Calculated properties

compound & space group & system & functional & remark & result \\
\hline
TaWS2Se2 & - & neutral Se vacancy (next to 1 Ta and 2 W) in a sheet, 36-atom cell & HSEsol & doubtful & electron work function 5.8 eV \\
Sr4SnP & P4/mmm & (101)-oriented surface, 4.4 Å film & r²SCAN & - & electron work function 2.2 eV \\
Mg3Sc4Cu & P4/mmm & neutral Mg-on-Sc antisite (13-fold site), 32-atom cell, from the pure elements & PET-OMAD-S (machine-learned potential) & - & defect formation enthalpy ΔHf 0.2 eV \\
CrPd5Te & P4/mmm & neutral Pd antisite on the Te site, 28-atom cell & r2SCAN+rVV10 & not the ground state & electronic density of states near the Fermi level (within about 0.4 eV) 0.775 states/eV per atom; spin polarisation near the Fermi level 46.68 %; net μ_spin per cell 12.79 Bohr magnetons; maximum atom-resolved spin moment 3.423 Bohr magnetons \\
CsCaSbCl6 & P312 & substitutional Pb on the Sb site, 25% Pb & PBEsol+D3(BJ) & - & net μ_spin per cell 0.999 Bohr magnetons; maximum atom-resolved spin moment 0.192 Bohr magnetons \\
Ag2CuAl5 & Cmmm & - & r²SCAN & - & electronic density of states near the Fermi level (within about 0.4 eV) 0.341 states/eV per atom \\
In2AsSb & I-42d & (110)-oriented surface, 13.4 Å film & GGA-PBEsol & - & E_vac − E_CBM 4.2 eV \\
FeCoRh2As4 & Cc & - & optPBE-vdW & - & electronic density of states near the Fermi level (within about 0.4 eV) 0.498 states/eV per atom \\
Co3PdNi2 & P3m1 & - & r2SCAN+rVV10 & - & magnetization M 1.2 μ_B/atom \\
WMoSi2 & P4mm & - & HSE & - & calculated energy gap 0.0 eV \\
ZrPt2S2Se4 & P3m1 & substitutional As on the S site (next to 3 Pt), 25% As & r2SCAN+D3(BJ) & - & electronic density of states near the Fermi level (within about 0.4 eV) 0.216 states/eV per atom \\
SrCo2GeP & I4mm & - & PET-OMat-S (machine-learned potential) & - & softest optical mode frequency at q = 0 (negative if unstable) 117.4 cm-1 \\
GaGe2Bi & I-42d & - & r²SCAN & - & electronic density of states near the Fermi level (within about 0.4 eV) 0.110 states/eV per atom \\
SrScCuSeTe2 & Cmcm & neutral Sc-on-Sr antisite, 36-atom cell & GGA-PBEsol & - & mean radial shift ⟨Δr⟩ of the defect's first neighbours (negative if inward) -0.119 Å; maximum displacement of a host atom from its unrelaxed position 0.163 Å \\
La6As2P3Se & P-1 & neutral H interstitial, 36-atom cell & r²SCAN & - & maximum displacement of a host atom from its unrelaxed position 0.153 Å \\
TlCuTiTe3 & P2_1/m & (010)-oriented surface, 7.8 Å film & r²SCAN & - & E_vac − E_CBM 4.2 eV \\
Mn2Pt5Zn & Pbam & (100)-oriented surface, 13.6 Å film & SOGGA & - & electron work function 4.6 eV \\
Ir7Rh3 & C2/m & (010)-oriented surface, 5.7 Å film & HSE03 & - & electronic density of states near the Fermi level (within about 0.2 eV) 1.069 states/eV per atom \\
trinickel aluminide & Pmmn & - & EAM (force field) & - & volume 12 Å³/atom \\
Sc6In2O & Fm-3m & - & HISS & - & electronic density of states near the Fermi level (within about 0.4 eV) 0.857 states/eV per atom \\
Ta2Rh & I4/mcm & - & GGA-PBEsol & - & ΔHf -0.3 eV per atom \\
α-tungsten diphosphide & - & substitutional Cl on the P site (6-fold site), 1 in 24 & PET-OMat-S (machine-learned potential) & - & substitution energy E_sub 1.9 eV \\
LaYAl2 & Fm-3m & neutral Y antisite on the La site, 32-atom cell, from the pure elements & r2SCAN+SOC & - & defect formation enthalpy ΔHf 0.0 eV \\
CsNa2F3 & Immm & - & GGA-PBEsol & - & softest optical mode frequency at q = 0 (negative if unstable) 63.41 cm-1 \\